With r2SCAN, we obtain for rhombohedral SrPbSn2 (space group R-3m, rhombohedral) an average volume per atom of 30.5 Å3/atom.
With r2SCAN+U with the gap of HSE06, with independent particles, we obtain for Cu4Co3GaO8 (space group R-3m) a 248 nm k value of the film of 1.66 and a film n at 248 nm of 2.72.
Calculations on hexagonal Nb2B2C (space group P-6m2, hexagonal) with anisotropic Eliashberg theory in r2SCAN yield an anisotropic Eliashberg T_c (r2SCAN) of 9.9 K.
Calculations on monoclinic InSi2P (space group P2_1/m, monoclinic) with r2SCAN+rVV10 yield a low-frequency dielectric constant of 12.7.